First-principles data

a substrate-free Hf0.5Zr0.5O2 film 6 cation layers thick, cut parallel to the (-111) plane of the monoclinic P21/c crystal (Hf and Zr in alternate planes, bare, doped with 1 N for O and 1 F for O per 44 Å² cell, dopants in the middle layers) was studied in one-shot HSE06 on r2SCAN+rVV10 orbitals and geometries (remark: not checked against measurements), where its N incorporation energy from HF and NH3 with H2O formed equals 1.580 eV per N. a polar o-phase (Pca21) ZrO2 (001) film with 6 layers of metal ions and vacuum on both sides (polar axis c, 1×2 cell, with 2 × (OH⁻ added on the positive face and H⁺ added on the negative face), doped with 1 N for O and 1 F for O per 53 Å² cell, dopants in the middle layers) was studied in r2SCAN+rVV10 (remark: not checked against measurements), where its N incorporation energy from HF and NH3 with H2O formed equals 1.688 eV per N.